HfW2O8 (C2/m) by DFT (r2SCAN) => K_0 22 GPa [lab value: HfW2O8 (α, P213): bulk modulus 69 GPa (298 K)]
Li₃CuCd₆ (#11) by r2SCAN+rVV10 => net magnetization 0.00 μB/atom
Ta₄Co₂C (#227) by DFT (r2SCAN) => K_0 247 GPa
BaHfSeS₂ (#62) by hybrid DFT (HSE06) => theoretical E_g^dir 1.48 eV, theoretical fundamental gap including spin–orbit effects 1.43 eV
K₂Ca₄Si₈O₂₁ (#2) by DFT (r2SCAN) => theoretical bandgap 5.28 eV
Ba₄Ni₂Ir₃In (#10) by DFT (r2SCAN) (remark: the magnetic order is undecided) => net magnetization 0.01 μB/atom
Pt₅InSi (#123) by DFT (r2SCAN) => average volume per atom 16.0 Å³ per atom
LaAs₃O₉ (#20) by hybrid DFT (HSE06) => theoretical E_g^dir 5.23 eV, theoretical fundamental gap including spin–orbit effects 5.23 eV